Compound & Space group & System & Theory & Remark & Result \\
\hline
adsorbed Sb4 cluster on fully H-capped 4H-SiC(0001) (one Si–H bond per top-layer Si) & - & lowest in energy among the flat-lying isomers & r2SCAN+rVV10 & - & shortest Sb-Sb distance within the cluster 2.77 Å; shortest distance to a surface H atom 3.06 Å; net Bader charge on the cluster 0.05 e; net Hirshfeld spin moment on the cluster 0.0 μB; adhesion energy against the free cluster frozen in this shape (positive if bound) 0.44 eV \\
cleavage of the V–O bond by HCl in water for the VO(OH)₂-OVO(OH)₂ cluster model of V₂O₅ & - & explicit solvation by 3 extra waters, 1 molar etchant in preassociated form, bond from metal to entering group formed first & LC-ωPBE-D3(BJ)/SMD//B3LYP-D4 & this method missed its lab check; the change with temperature is unreliable; the metal has fewer neighbors than in many solids, so may react far more easily than its film; the metal may hold too few waters; ωB97M-V's barriers on metals are below measured ones; forms with a further bridge, which can be much lower, were left out & log10 of the Eyring rate per bond in s⁻¹ (80 °C, 1 mol/L of preassociated etchant) 3.8 \\
IrF₆ adsorbed on Ir(211) with a precoverage of 7.3 CO nm⁻² & - & surface cell area 1.09 nm² & optB88-vdW//rev-vdW-DF2 & the same calculation in rev-vdW-DF2 missed its lab check on clean surfaces; an adsorbed state may be short-lived; the layer has a lower arrangement that the search missed; it binds differently on the clean surface & change in adsorption energy from the clean surface (positive if weaker) 0.20 eV \\
clean ZrN(100) & - & ordered monolayer of the amine C4H11N (R-NH2 → RNH2*, R = butyl) & optB88-vdW on rev-vdW-DF2 geometries & not checked against measurements; a small difference, which magnifies errors & reaction energy per added molecule (on going from 3.18 to 3.82 per nm², negative if favourable) -0.9 eV; reaction energy per added molecule (on going from 3.82 to 4.77 per nm², negative if favourable) -1.2 eV \\
HfO₂ (orthorhombic, Pca21, polar) with 3.12% of the anions replaced by S & - & supercell of Hf₃₂O₆₂S₂, σij = 0 for all components & r2SCAN+rVV10 & not checked against measurements & Hill bulk modulus 220 GPa; Hill shear modulus 112 GPa \\
bare Ta(110) substrate & - & ordered monolayer of the amine C12H27N (R-NH2 → RNH2*, R = dodecyl), 5.21 molecules per square nanometre, with 2 in the computational cell & rev-vdW-DF2 & not checked against measurements & reaction energy per molecule (from the uncoated surface and the gas, negative if favourable) -1.84 eV; reaction energy per area (from the uncoated surface and the gas, negative if favourable) -9.6 eV/nm²; work function of the uncoated surface 5.02 eV \\
cubic InP & F4̄3m, #216 & C-vacancy pair (C_P–V_P), charge +2, Cs symmetry, local vibrational mode: the highest of 3, mainly a stretch of In-C & r2SCAN & - & harmonic wavenumber 582 cm-1; harmonic wavenumber (64-site cell, one k-point) 586 cm-1; harmonic wavenumber (¹³C in place of ¹²C at the defect's C) 560 cm-1 \\
hydrogen-passivated Ge(100)-2×1 surface with one hydrogen atom on each dimer atom & - & etch step (*Ge)2(*GeH)Ge• + C2F6(g) → (*Ge)2(*GeH)GeF + CF3(CF2)(g) (the dangling bond taking F from C2F6), 1.28 nm² surface cell & transition-state theory on HSE06-D3(BJ)//r2SCAN+rVV10 with a ωB97M-V cluster correction & r2SCAN+rVV10 missed its lab check on barriers; semilocal DFT tends to lower or remove radicals' barriers & log10 of the rate of crossing the barrier in s⁻¹ (from the gas at 1 Torr, per free site, 25 °C) -23.7; log10 of the rate of crossing the barrier in s⁻¹ (from the gas at 1 Torr, per free site, 250 °C) -12.4; log10 of the rate of crossing the barrier in s⁻¹ (from the gas at 1 Torr, per free site, 600 °C) -6.1; log10 of the rate constant of crossing the barrier in s⁻¹ (from the adsorbed state, 25 °C) -15.5; log10 of the rate constant of crossing the barrier in s⁻¹ (from the adsorbed state, 250 °C) -3.1 \\
abstraction reaction W(CH₃)₆ + Cl → W(CH₂)(CH₃)₅ + HCl in the gas phase & - & - & PBE0-D3(BJ)//ωB97X-D3(BJ) & the same calculation in ωB97M-V missed its lab check on transition metals' reaction enthalpies; a species has a lower, rearranged form & reaction enthalpy at 298 K -31.8 kJ/mol \\
Cl/Si(111), coverage 2.6 Cl nm⁻², adsorbed on the clean 2×2 adatom/rest-atom reconstruction & - & reaction 1/2 Cl2(g) → Cl(surface), 1.53 nm² surface cell & rev-vdW-DF2//r2SCAN+rVV10 & r2SCAN+rVV10 missed its lab check on metals; a rebuilt layer, which a real surface needn't reach & mean reaction energy (from zero up to this coverage) -2.64 eV; mean reaction energy (from 1.3 per nm² up to this coverage) -2.77 eV \\
interstitial Ag in a-SiCN:H with 21 at.% H & - & q = +1 e, averaged over the simulation cells & r2SCAN+rVV10 on r2SCAN geometries & not checked against measurements; the glass is a bond-switching model; the guest binds to a flaw of the glass in some cells & barrier to migrate 10 Å from its lowest site 1.73 eV \\
Be-Sn codoped zincblende AlN with 25% and 25% of the cations replaced, respectively & - & no applied stress, one SQS realization with cell contents Al₂₄Be₁₂Sn₁₂N₄₈ & HSE06 on r2SCAN+rVV10 geometries & not checked against measurements & energy relative to the wurtzite phase 33.3 meV per formula unit \\
CH₃CH(CH₂)CH₃* → CH₃C(CH₂)CH₃* + H* on the Al-terminated NiAl(100) surface & - & - & rev-vdW-DF2 & this method missed its lab check; the barrier may be too low, as DFT didn't follow the whole path & activation barrier from the adsorbed reactant 0.74 eV \\
alpha-cristobalite SiO₂ (101) surface, single silanol coverage 4.9 /nm² & - & reaction O-WCl4* + BH3 → O-WHCl3* + BH2Cl (ligand swap with a co-reactant; following O-H* + WCl5 → O-WCl4* + HCl; the grafted W is bonded to one O and one OH of the surface), 1.63 nm² surface cell & transition-state theory on RPBE//r2SCAN+rVV10 & not checked against measurements; a lower path may exist & log10 of the rate constant of crossing the barrier in s⁻¹ (from the adsorbed state, 100 °C) 5.1; log10 of the rate constant of crossing the barrier in s⁻¹ (from the adsorbed state, 200 °C) 7.1; log10 of the rate constant of crossing the barrier in s⁻¹ (from the adsorbed state, 300 °C) 8.4; log10 of the rate constant of crossing the barrier in s⁻¹ (from the adsorbed state, 400 °C) 9.3 \\
adsorbed tungsten cluster of 5 atoms on clean IrO₂(110) & - & lowest-energy structure found, unreacted with the surface & r2SCAN+rVV10 & this method missed its lab check; rests on an intact structure that is metastable against reacting with the surface; the thin slab distorts & energy per atom relative to the bulk metal 1.11 eV; binding energy per atom against free atoms (positive if bound) 7.24 eV; energy to split into adsorbed clusters of 3 and 2 atoms 0.15 eV \\
SiO₂/strained-Si₀.₇₅Ge₀.₂₅(001) (in-plane lattice constant of Si) & - & O atom (bonded to 2 Si at 1.61 to 1.68 Å with an angle of 134°; 3.3 Å from the defect's centre; 0.8 Å into the amorphous SiO2 from the interface) at a Si dangling bond (backed by three Si) (charge -1; 0.5 Å into the Si0.75Ge0.25 from the interface) in a stack & HSE06 & one small model of the interface; the alloy is an ordered stand-in & intrinsic-atomic-orbital (IAO) charge of O (ground state) -0.90 e \\
gaseous SnEt2 & - & name: diethyltin & G0W0@ωB97X-D3(BJ)//ωB97X-D3(BJ) & - & binding energy of occupied level 1 (counted from the highest, with levels of like energy grouped) 7.9 eV \\
WSSe bilayer sliding from AbA BcB to AbA CaC stacking, lower layer Se-W-S and upper layer S-W-Se from the bottom & - & P⊥ = 1 GPa, sites bottom → top, anions uppercase & optB86b-vdW & not checked against measurements; sensitive to the choice of valence shells & energy of a shear domain wall (Frenkel-Kontorova model) 1.152 eV/nm; energy of a tensile domain wall (Frenkel-Kontorova model) 1.813 eV/nm; width of a tensile domain wall (Frenkel-Kontorova model) 5.53 nm \\
MeCp-precovered Rh(111) (1.9 ligands/nm²) with adsorbed CH₃CH(CH₃)OH & - & surface cell area 1.57 nm² & rev-vdW-DF2 & this method missed its lab check on clean surfaces; the clean surface's cell may differ in width; it binds differently on the clean surface & change in adsorption energy from the clean surface (positive if weaker) 0.12 eV \\
O diffusion along the coincidence interface of Rh(111) with TiN(001) & - & 16:11 surface unit cells, twist angle 4.3°, in-plane strain in TiN of 2.4% and -0.8% & PBEsol & the same calculation in r2SCAN missed its lab check; an idealized interface & energy of the substitutional O above the most stable state of O there 0.00 eV; energy of the interstitial O above the most stable state of O there 0.09 eV \\
In vacancy in the interfacial region between Al₂O₃ and the As-terminated In₀.₅Ga₀.₅As(001) substrate & - & 8.4 Å into the In0.5Ga0.5As from interface 2, the lower As-terminated (001) face of In0.5Ga0.5As against Al2O3, at a site bonded to 4 As, Fermi level at the VBM of In0.5Ga0.5As, against tetragonal In & r2SCAN & one site in one model; the defect moves or rebonds away from this site; not converged with the cell's size; not checked against measurements & formation energy (charge +1) 3.12 eV \\
TiCl₄(ads) on TiSi₂(111) (C54 phase, Si-terminated, precovered with CH₃ at 8.8 × 10¹⁴ cm⁻²) & - & surface cell area 1.36 nm² & r2SCAN+rVV10//rev-vdW-DF2 & may include a further rebuilding of the surface; a rough estimate, and no saddle; the path's top lies elsewhere & energy to press the molecule through the layer, relative to the gas 0.49 eV \\
MoP & P-6m2 & O trapped at a vacancy of P, O next to 3 Mo & r2SCAN & not checked against measurements & binding energy of interstitial O to the vacancy (positive if they attract, without zero-point energy) 2.73 eV; binding energy of interstitial O to the vacancy (positive if they attract, with zero-point energy) 2.74 eV \\
vacant O site near the interface of orthorhombic-phase HfO₂(100) on amorphous SiO₂ & - & in orthorhombic HfO₂, 0.3 Å from interface 1, at a mixed 2Hf/1Si coordinated site & HSE06 & one site in one model & net spin moment (charge state -1) 1 μB; shortest distance across the vacancy, Si-Hf (charge state -1) 2.71 Å; largest Hirshfeld spin of one atom, on Si (charge state -1) 0.39 μB \\